Calculations on SiH$_{3}$SiH$_{2}$ adsorbed on the Rh(111) surface with 1.9 preadsorbed acetylacetonate ligands per nm² (1.57 nm² cell, acac: acetylacetonate) with rev-vdW-DF2 (remark: a bond is so stretched that an adsorbate may be little more than its pieces; an adsorbed state may be short-lived) yield a d(Si_ads–Rh_surf), shortest of 2.26 Å, a d(H_ads–Rh_surf), shortest of 1.61 Å, a length of the longest Si-H bond within the adsorbed species of 1.89 Å and a r(Si–Si) within the adsorbate of 2.92 Å.
With rev-vdW-DF2, we obtain for SiH$_{4}$ on Si-terminated RhSi(011) in the MnP structure, indexed with b < a < c a d(Si_ads–Rh_surf), shortest of 2.52 Å, a d(H_ads–Rh_surf), shortest of 1.68 Å and a length of the longest Si-H bond within the adsorbed species of 1.74 Å.